Simulation summary

crystal	space group	case	theory	remark	result
caledonite Pb$_5$Cu$_2$(CO$_3$)(SO$_4$)$_3$(OH)$_6$	-	-	DFT-r2SCAN	-	shear modulus 19 GPa; Young's modulus 50 GPa
Nb$_5$Ge	No. 65	S interstitial defect	DFT-r2SCAN	-	binding energy of one added S atom -0.08 eV; volume that one added S atom takes up 19.4 Å³; change of the cell's net moment with one S atom added 0.00 μB
clinopyroxene CaZnGe2O6	C2/c	-	DFT-r2SCAN	-	bulk modulus 108 GPa
InAl$_3$Sb$_4$	No. 215	Co at the Al position	r²SCAN+rVV10, against HSE06's band edges	-	defect's deepest level, from the nearer band edge 0.16 eV
CuBe2GaS4	I-42m	Mn on Ga's site	the study of a defect (r²SCAN, against HSE06's band edges)	-	defect's formation energy in mid-gap, under the growth that favours it -0.30 eV
Ho$_3$ScO$_6$	No. 148	-	G0W0 from r²SCAN	4f levels left out	theoretical band gap by G0W0 6.71 eV
ThAl$_4$Si$_2$	No. 65	-	r²SCAN+rVV10	-	volume 18 Å³ per atom
CsErFeSe$_3$	No. 63	(010) face	DFT-r2SCAN	4f levels left out	ionization potential 1.9 eV